{"formula": "Au3Ca2In2Pd", "sg": "P3m1, no. 156", "case": "at 1 GPa", "xc": "PBEsol+SOC", "N(E) within ~0.2 eV of EF [states/eV per atom]": 0.475}
{"formula": "Ni2Se3", "sg": "R-3", "case": "-0.5% biaxial strain in the (0001) plane", "xc": "r2SCAN", "N(E) within ~0.2 eV of EF [states/eV per atom]": 0.580, "total energy per atom referenced to zero strain [meV/atom]": 0.529, "half-trace of the in-plane stress tensor (compression negative) [GPa]": -0.845}